Computed values

Within PET-OMat-S (machine-learned potential), tetragonal SrMnCuP2 (space group I-4m2, No. 119) (remark: not the ground state) is found to have a C44 of 29.68 GPa, a Voigt-Reuss-Hill Poisson ratio ν_VRH of 0.278, a polycrystalline longitudinal sound velocity of 4.607 km/s, a S-wave velocity of the polycrystalline material of 2.553 km/s and a Debye temperature from elastic wave velocities of 321.1 K.
monoclinic Sr2Ca4TeSe5 (space group C2, No. 5) (+2.25% shear strain between [100] and [010]) was studied in DFT-r2SCAN, where its lowest ω_opt(Γ) (< 0 if imaginary) equals 83.46 cm^-1.
Within r2SCAN+rVV10, CdZn4Se3Te2 (space group R3m) is found to have a cell volume per atom of 25.8 Å³ per atom.
Al4N3P (space group P-43m) was studied in DFT-HSE06, where its calculated minimum direct energy gap equals 0.729 eV.
Within WC, LaAu4Ag2 (space group I4/mmm) is found to have a cell volume per atom of 19.8 Å³ per atom.
Within SevenNet-0 (machine-learned potential), rhombohedral CdGaSbTe (space group R3m, No. 160) (+2.25% biaxial strain in the (0001) plane) is found to have an E_strain of 5.188 meV per atom and a mean in-plane normal stress in the tension-positive convention of 1.122 GPa.
Within LAK, 2H delafossite AuAlO2 is found to have a formation energy of -2.14 eV/atom.
Within DFT (LDA), cubic IrRh7 (space group Fm-3m, No. 225) is found to have a density of states N(E) averaged over approximately EF ± 0.2 eV of 1.290 states/eV per atom.
Within HSE03, monoclinic CoAlSi (space group P2_1/m, No. 11) is found to have a lowest ω_opt(Γ) (< 0 if imaginary) of 186.6 cm^-1.
Within CAM-B3LYP+SOC, trigonal SrSnV2O8 (space group P-3m1, No. 164) is found to have a calculated band gap of 7.97 eV.
Within DFT-PBEsol, rhombohedral SrZnO2 (strontium zinc oxide) (space group R-3m, No. 166) is found to have a conduction-band effective mass of 0.27 m_0.
Sn3GeSe4 (space group Pm) (-2.25% uniaxial strain along [010]) was studied in DFT (LDA), where its lowest ω_opt(Γ) (< 0 if imaginary) equals 35.17 cm^-1.